DFT results

diamond cubic Si (space group Fd-3m), As on Si's site next to Pt on Si's site, charge -1, spin 1, about C3v symmetry, nucleus: Si with 3 Si at 2.34 to 2.36 Å and 1 As at 2.37 Å, 3.88 Å from the atom with the most spin, mean of 3 alike by PBEsol on HSE06 geometries (remark: the ground state is unsure; sensitive to the k-mesh) → net spin on the atom (in its Voronoi cell) 0.019 electrons